First-principles data

crystal & space group & system & method & remark & result \\
\hline
alpha-quartz silica & P3221 & complex of a C-on-O substitution and a Ga-on-Si substitution, charge -1, C1 symmetry, local vibrational mode: the only one, mainly a stretch of Si-C, in a phonon gap & HSE06 at r2SCAN's lattice & its lab check passed, but had no case like this & harmonic frequency 1046 cm-1 \\
hydroxylated m-HfO2(-111) surface (OH coverage: 2.3 nm⁻² terminal, 2.3 nm⁻² bridging) & - & band of the Hf-O stretch of OH bonded to two Hf (mixed with the skeletal bend at Hf bonded to two Cl and four O; one mode per cell) at the reacting site after the step O-HfCl3* + H2O → O-HfCl2(OH)* + HCl (earlier: HfCl4 binds at O-H and loses Cl as HCl), 1.3 nm² supercell & rev-vdW-DF2 & such values missed their lab check in r2SCAN+rVV10; the product may have lower forms; less sure, as it couples to atoms that were held & harmonic vibrational frequency 420 cm-1 \\
clean Si(001)-2×1 & - & band of the bend of SiH bonded to two Cl and Si (the higher in wavenumber of 2 such; one mode per cell) at the reacting site after the step SiH2Cl2(g) → SiHCl2* + H* (at the two atoms of one dimer (bare Si and bare Si)), 2.4 nm² cell & DFT (PBEsol) & the product may have lower forms & harmonic vibrational frequency 737 cm-1 \\
β-Si3N4(0001) (NH2: 6.0 nm⁻², NH: 6.0 nm⁻²) & - & band of the rock of CH3 bonded to Si (mixed with the antisymmetric Si-C stretch of CH3 bonded to Si; skeletal bend at Si bonded to two C and two N; the 2nd highest in wavenumber of 4 such; one mode per cell) at the reacting site after the step N-H* + SiMe3(NMe2) → N-SiMe2(NMe2)* + CH4, 1.5 nm² supercell & DFT (PBEsol) & such values missed their lab check in r2SCAN+rVV10; the product may have lower forms & harmonic vibrational frequency 762 cm-1 \\